## Y2AuSn [P21/m]
r²SCAN results
number of electrons in occupied 5p states per Sn atom: 3.4
tin 5p band centre (filled states only, Fermi level at zero): -2.22 eV

## Na3PuS4 [P2/c]
r²SCAN results
volume: 22.7 A^3/atom

## Cu3PTe4 [Pmn2_1]
HSE06 results
calculated lowest direct bandgap: 0.38 eV
calculated E_g (with SOC): 0.00 eV

## AsPd6Sc [P4/mmm]
r²SCAN results
DOS at E_F: 0.30 per eV per atom

## GaNZr3 [Cmcm]
r²SCAN results
reflectance at 450 nm: 45 %
reflectance at 550 nm: 46 %
reflectance at 633 nm: 50 %
reflectance at 650 nm: 50 %

## FeI12Y7 [R-3]
r2SCAN+rVV10 results
shortest Y–Fe bond length: 2.61 Å
shortest Y–I bond length: 3.03 Å

## InLiPdSc [F-43m]
r²SCAN results
calculated energy band gap: 0.00 eV

## CrF3 [R-3]
r2SCAN+U+rVV10 shifted to the HSE06 gap results
direct-transition absorption onset at α = 1 × 10⁴ cm⁻¹: 5.44 eV
calculated absorption onset relative to the band gap: 0.03 eV
direct-transition absorption onset at α = 10 × 10⁴ cm⁻¹: 6.20 eV
α_dir(589 nm): 0.00 per μm
theoretical maximum power conversion efficiency of a 0.5 μm thick solar cell from direct absorption: 0.0 %

## FeO6V2 [P2_1/c]
r2SCAN+U results
calculated energy band gap: 1.04 eV

## Ac3Ga6O14 [P321]
r²SCAN results
number of electrons in occupied 5f states per Ac atom: 0.4
actinium 5f band centre (filled states only, Fermi level at zero): -1.97 eV
number of electrons in occupied 2p states per O atom: 4.9
oxygen 2p band centre (filled states only, Fermi level at zero): -1.79 eV

## F9SnTl3Zn2 [P-3m1]
r²SCAN results
valence-band separation E_v1 − E_v2: 1.43 eV

## Sr3NiRhO6 [R-3c]
r2SCAN+U results
bulk modulus K: 120 GPa